{"formula": "the gas-phase reaction Si(CH2tBu)(NMe2)3 → Si(NMe2)3 + CH2tBu", "xc": "a collision-limit estimate on CCSD(T)//PBE0-D3(BJ)", "remark": "not checked against measurements", "log10 of an upper bound on the high-pressure rate constant in s⁻¹ (200 °C)": -18.6, "log10 of an upper bound on the high-pressure rate constant in s⁻¹ (300 °C)": -11.6, "log10 of an upper bound on the high-pressure rate constant in s⁻¹ (400 °C)": -6.6}
{"formula": "gas-phase reaction SnHMe3 → SnHMe2 + Me", "xc": "a collision-limit estimate on PBE0-D3(BJ)", "remark": "not checked against measurements", "log10 of an upper bound on the high-pressure rate constant in s⁻¹ (200 °C)": -12.7, "log10 of an upper bound on the high-pressure rate constant in s⁻¹ (300 °C)": -7.2, "log10 of an upper bound on the high-pressure rate constant in s⁻¹ (400 °C)": -3.4}
{"formula": "gas-phase reaction Zr(NMe2)2(OiPr)2 → Zr(NMe2)(OiPr)2 + NMe2", "xc": "a collision-limit estimate on ωB97M-V//PBE0-D3(BJ)", "remark": "not checked against measurements", "log10 of an upper bound on the high-pressure rate constant in s⁻¹ (200 °C)": -19.7, "log10 of an upper bound on the high-pressure rate constant in s⁻¹ (300 °C)": -12.8, "log10 of an upper bound on the high-pressure rate constant in s⁻¹ (400 °C)": -7.9}
{"formula": "the gas-phase reaction SiH3(vinyl) → SiH3 + vinyl", "xc": "a collision-limit estimate on ωB97M(2)//PBE0-D3(BJ)", "remark": "not checked against measurements", "log10 of an upper bound on the high-pressure rate constant in s⁻¹ (200 °C)": -26.3, "log10 of an upper bound on the high-pressure rate constant in s⁻¹ (300 °C)": -18.5, "log10 of an upper bound on the high-pressure rate constant in s⁻¹ (400 °C)": -13.0}
{"formula": "gas-phase reaction Y(OH)3 → Y(OH)2 + OH", "xc": "a collision-limit estimate on ωB97M-V//PBE0-D3(BJ)", "remark": "not checked against measurements", "log10 of an upper bound on the high-pressure rate constant in s⁻¹ (200 °C)": -39.9, "log10 of an upper bound on the high-pressure rate constant in s⁻¹ (300 °C)": -29.9, "log10 of an upper bound on the high-pressure rate constant in s⁻¹ (400 °C)": -22.8}
{"formula": "gas-phase reaction ScEtCl2 → ScCl2 + Et", "xc": "a collision-limit estimate on r2SCAN-D4//PBE0-D3(BJ)", "remark": "not checked against measurements", "log10 of an upper bound on the high-pressure rate constant in s⁻¹ (200 °C)": -10.2, "log10 of an upper bound on the high-pressure rate constant in s⁻¹ (300 °C)": -5.0, "log10 of an upper bound on the high-pressure rate constant in s⁻¹ (400 °C)": -1.5}
{"formula": "gas-phase reaction B(OtBu)3 → B(OtBu)2 + OtBu", "xc": "a collision-limit estimate on CCSD(T)//PBE0-D3(BJ)", "remark": "not checked against measurements", "log10 of an upper bound on the high-pressure rate constant in s⁻¹ (200 °C)": -40.6, "log10 of an upper bound on the high-pressure rate constant in s⁻¹ (300 °C)": -29.8, "log10 of an upper bound on the high-pressure rate constant in s⁻¹ (400 °C)": -22.1}
{"formula": "the gas-phase reaction MgCp(NCO) → MgCp + NCO", "xc": "a collision-limit estimate on r2SCAN-D4//PBE0-D3(BJ)", "remark": "not checked against measurements", "log10 of an upper bound on the high-pressure rate constant in s⁻¹ (200 °C)": -32.1, "log10 of an upper bound on the high-pressure rate constant in s⁻¹ (300 °C)": -23.3, "log10 of an upper bound on the high-pressure rate constant in s⁻¹ (400 °C)": -17.1}
{"formula": "gas-phase reaction Ca(dmae)2 → Ca(dmae) + dmae", "case": "dmae: 2-dimethylaminoethoxo", "xc": "a collision-limit estimate on CCSD(T)//PBE0-D3(BJ)", "remark": "not checked against measurements", "log10 of an upper bound on the high-pressure rate constant in s⁻¹ (200 °C)": -31.7, "log10 of an upper bound on the high-pressure rate constant in s⁻¹ (300 °C)": -22.5, "log10 of an upper bound on the high-pressure rate constant in s⁻¹ (400 °C)": -16.1}
{"formula": "the gas-phase reaction SnCl4(py) → SnCl4 + pyridine", "case": "py: pyridine", "xc": "a collision-limit estimate on ωB97M(2)//PBE0-D3(BJ)", "remark": "not checked against measurements", "log10 of an upper bound on the high-pressure rate constant in s⁻¹ (200 °C)": 10.7, "log10 of an upper bound on the high-pressure rate constant in s⁻¹ (300 °C)": 12.0, "log10 of an upper bound on the high-pressure rate constant in s⁻¹ (400 °C)": 12.8}
{"formula": "gas-phase reaction Sn(NH2)(NMe2)3 → Sn(NH2)(NMe2)2 + NMe2", "xc": "a collision-limit estimate on ωB97M-V//PBE0-D3(BJ)", "remark": "not checked against measurements", "log10 of an upper bound on the high-pressure rate constant in s⁻¹ (200 °C)": -6.2, "log10 of an upper bound on the high-pressure rate constant in s⁻¹ (300 °C)": -1.6, "log10 of an upper bound on the high-pressure rate constant in s⁻¹ (400 °C)": 1.7}
{"formula": "gas-phase reaction Pt(nacnac)2 → Pt(nacnac) + nacnac", "case": "nacnac: N,N'-dimethyl-2,4-pentanediiminato", "xc": "a collision-limit estimate on ωB97M-V//PBE0-D3(BJ)", "remark": "not checked against measurements", "log10 of an upper bound on the high-pressure rate constant in s⁻¹ (200 °C)": -20.6, "log10 of an upper bound on the high-pressure rate constant in s⁻¹ (300 °C)": -12.9, "log10 of an upper bound on the high-pressure rate constant in s⁻¹ (400 °C)": -7.5}
{"formula": "gas-phase reaction Sr(dmae)2 → Sr(dmae) + dmae", "case": "dmae: 2-dimethylaminoethoxo", "xc": "a collision-limit estimate on ωB97M-V//PBE0-D3(BJ)", "remark": "not checked against measurements", "log10 of an upper bound on the high-pressure rate constant in s⁻¹ (200 °C)": -27.7, "log10 of an upper bound on the high-pressure rate constant in s⁻¹ (300 °C)": -19.2, "log10 of an upper bound on the high-pressure rate constant in s⁻¹ (400 °C)": -13.3}
{"formula": "the gas-phase reaction Pd(PF3)4 → Pd(PF3)3 + PF3", "xc": "a collision-limit estimate on PBE0-D3(BJ)", "remark": "not checked against measurements; at the collision or kT/h limit", "log10 of an upper bound on the high-pressure rate constant in s⁻¹ (300 °C)": 13.1}
{"formula": "gas-phase reaction Fe(C4H6)(CO)3 → Fe(CO)3 + butadiene", "case": "C4H6: butadiene", "xc": "a collision-limit estimate on ωB97M-V//PBE0-D3(BJ)", "remark": "not checked against measurements; unsure, as CCSD(T) disagrees", "log10 of an upper bound on the high-pressure rate constant in s⁻¹ (200 °C)": -4.0, "log10 of an upper bound on the high-pressure rate constant in s⁻¹ (300 °C)": 0.4, "log10 of an upper bound on the high-pressure rate constant in s⁻¹ (400 °C)": 3.5}
{"formula": "gas-phase reaction As(NMe2)2 → As(NMe2) + NMe2", "xc": "a collision-limit estimate on PBE0-D3(BJ)", "remark": "not checked against measurements; a ground state's spin is unsure", "log10 of an upper bound on the high-pressure rate constant in s⁻¹ (200 °C)": -6.5, "log10 of an upper bound on the high-pressure rate constant in s⁻¹ (300 °C)": -2.1, "log10 of an upper bound on the high-pressure rate constant in s⁻¹ (400 °C)": 1.0}
{"formula": "gas-phase reaction Zr(NMe2)2 → Zr(NMe2) + NMe2", "xc": "a collision-limit estimate on ωB97M-V//PBE0-D3(BJ)", "remark": "not checked against measurements; spin-contaminated; a ground state's spin is unsure", "log10 of an upper bound on the high-pressure rate constant in s⁻¹ (200 °C)": -21.0, "log10 of an upper bound on the high-pressure rate constant in s⁻¹ (300 °C)": -13.9, "log10 of an upper bound on the high-pressure rate constant in s⁻¹ (400 °C)": -9.0}
{"formula": "the gas-phase reaction MgCp2(NHMe2) → MgCp2 + HNMe2", "xc": "a collision-limit estimate on ωB97M(2)//PBE0-D3(BJ)", "remark": "not checked against measurements", "log10 of an upper bound on the high-pressure rate constant in s⁻¹ (200 °C)": 12.2}
{"formula": "gas-phase reaction SnMe3(NiPr2) → SnMe3 + NiPr2", "xc": "a collision-limit estimate on ωB97M-V//PBE0-D3(BJ)", "remark": "not checked against measurements", "log10 of an upper bound on the high-pressure rate constant in s⁻¹ (200 °C)": -9.0, "log10 of an upper bound on the high-pressure rate constant in s⁻¹ (300 °C)": -4.0, "log10 of an upper bound on the high-pressure rate constant in s⁻¹ (400 °C)": -0.5}
{"formula": "gas-phase reaction WCl5(NHMe) → WCl5 + NHMe", "xc": "a collision-limit estimate on r2SCAN-D4//PBE0-D3(BJ)", "remark": "not checked against measurements; spin-orbit coupling is treated only roughly", "log10 of an upper bound on the high-pressure rate constant in s⁻¹ (200 °C)": -5.9, "log10 of an upper bound on the high-pressure rate constant in s⁻¹ (300 °C)": -1.7, "log10 of an upper bound on the high-pressure rate constant in s⁻¹ (400 °C)": 1.3}
{"formula": "gas-phase reaction Co(CO)3(NO) → Co(CO)3 + NO", "xc": "a collision-limit estimate on r2SCAN-D4//PBE0-D3(BJ)", "remark": "not checked against measurements; the functionals disagree widely; the program warned about an electronic state", "log10 of an upper bound on the high-pressure rate constant in s⁻¹ (200 °C)": -10.3, "log10 of an upper bound on the high-pressure rate constant in s⁻¹ (300 °C)": -5.2, "log10 of an upper bound on the high-pressure rate constant in s⁻¹ (400 °C)": -1.6}
{"formula": "the gas-phase reaction MoCl2 → MoCl + Cl", "xc": "a collision-limit estimate on r2SCAN-D4//PBE0-D3(BJ)", "remark": "not checked against measurements", "log10 of an upper bound on the high-pressure rate constant in s⁻¹ (200 °C)": -26.9, "log10 of an upper bound on the high-pressure rate constant in s⁻¹ (300 °C)": -19.5, "log10 of an upper bound on the high-pressure rate constant in s⁻¹ (400 °C)": -14.3}
{"formula": "the gas-phase reaction BMe2(NHEt) → BMe2 + NHEt", "xc": "a collision-limit estimate on PBE0-D3(BJ)", "remark": "not checked against measurements", "log10 of an upper bound on the high-pressure rate constant in s⁻¹ (200 °C)": -38.4, "log10 of an upper bound on the high-pressure rate constant in s⁻¹ (300 °C)": -28.2, "log10 of an upper bound on the high-pressure rate constant in s⁻¹ (400 °C)": -21.0}
{"formula": "gas-phase reaction W(NtBu)2I2 → W(NtBu)2I + I", "xc": "a collision-limit estimate on ωB97M(2)//PBE0-D3(BJ)", "remark": "not checked against measurements", "log10 of an upper bound on the high-pressure rate constant in s⁻¹ (200 °C)": -18.3, "log10 of an upper bound on the high-pressure rate constant in s⁻¹ (300 °C)": -12.0, "log10 of an upper bound on the high-pressure rate constant in s⁻¹ (400 °C)": -7.6}